DFT results

hexagonal lanthanum(III) oxide, Si_La–V_O center, charge +2, spin 1/2, on the O site with 6 La at a mean 2.73 Å, about Cs symmetry, nucleus: La with 7 O at 2.35 to 2.85 Å, 3.81 Å from the atom with the most spin, mean of 2 alike
functional: PBEsol on HSE06 geometries
remark: the isotropic part lacks core polarization
¹³⁹La Fermi contact hyperfine coupling: 19.3 MHz
anisotropic ¹³⁹La hyperfine coupling constant b (A∥ = a + 2b): 0.19 MHz